Calculated properties

[PBE] Mo3AgS3 [P63/m] (remark: doubtful: it includes the strain energy of another functional's geometry): formation energy from the elements = -0.4 eV per atom
[LDA] Ge2VSbTe5 [P3m1] (remark: doubtful: it includes the strain energy of another functional's geometry): formation energy from the elements = -0.1 eV per atom
[PBEsol] MoSiC2 [P3m1]: formation energy from the elements = 0.2 eV per atom
[r2SCAN] ordered Pt2Ge0.5Si0.5 [P-6m2] (remark: doubtful: it includes the strain energy of another functional's geometry): formation energy from the elements = -0.3 eV per atom
[PBE] ordered LiAl0.5In0.5I3 [Fm-3m]: formation energy from the elements = -0.6 eV per atom
[PBEsol] InAl2BP4 [P3m1] (remark: doubtful: it includes the strain energy of another functional's geometry): formation energy from the elements = -0.2 eV per atom
[PET-MAD-S 1.6 (machine-learned potential)] ordered Zn3P0.5As1.5 [R-3m]: formation energy from the elements = -0.1 eV per atom
[WC] HfMoN2 [P-6m2] (remark: doubtful: it includes the strain energy of another functional's geometry): formation energy from the elements = -1.3 eV per atom
[PBEsol] LiYCu4 [F-43m]: formation energy from the elements = -0.2 eV per atom
[PBE] VSiC2 [P3m1]: formation energy from the elements = 0.0 eV per atom
[PBEsol] Re2Pb [I4/mmm]: formation energy from the elements = 0.6 eV per atom
[AM05] tungsten(VI) sulfide (WS3) [P4/ncc] (remark: doubtful: it includes the strain energy of another functional's geometry): formation energy from the elements = -0.3 eV per atom
[LDA] PtPd2NiSi4 [Pm] (remark: doubtful: it includes the strain energy of another functional's geometry): formation energy from the elements = -0.6 eV per atom
[LDA] Co2OS [R-3m], spins ferromagnetic (remark: doubtful: it includes the strain energy of another functional's geometry): formation energy from the elements = -0.5 eV per atom
[PBEsol] Al5GaP6 [P31m]: formation energy from the elements = -0.5 eV per atom
[PBEsol] fluorite hafnium dioxide: formation energy from the elements = -3.6 eV per atom [experimental value: HfO2 (monoclinic, P21/c): formation enthalpy -1144.7 kJ/mol (298 K)]
[r2SCAN] Ti2P2As3I3 [Cm] (remark: doubtful: it includes the strain energy of another functional's geometry): formation energy from the elements = -0.3 eV per atom
[PW91] Ti4VCN4 [R3m]: formation energy from the elements = -1.7 eV per atom
[PBE] SbAlPAs [P3m1]: formation energy from the elements = -0.1 eV per atom
[PBEsol] ordered Sb0.5P1.5Ga0.5Al0.5 [P3m1]: formation energy from the elements = -0.1 eV per atom
[RPBE] Na5AgTe3 [P-62m] (remark: doubtful: it includes the strain energy of another functional's geometry): formation energy from the elements = -0.7 eV per atom
[PBE] indium(III) borate (InBO3) [Pmmn]: formation energy from the elements = -1.9 eV per atom
[PBEsol] Li2GeMoO6 [R-3]: formation energy from the elements = -2.0 eV per atom
[PBE] Sc2YInO6 [Cm] (remark: doubtful: it includes the strain energy of another functional's geometry): formation energy from the elements = -3.0 eV per atom